Simulation summary

Task: estimate the PBE result for neutral selenium on the tellurium site (6-fold site) in a sheet of Sc2SeTe2 (35-site supercell, all Δμ = 0 relative to the elemental phases) (remark: doubtful: it includes the strain energy of another functional's geometry).
Answer: E_form -0.74 eV

Q: What does PBE give for a neutral iridium-site vacancy in iridium oxide (P42/mnm) (24-atom host supercell, O-rich regime)?
A: The E_form is 0.40 eV.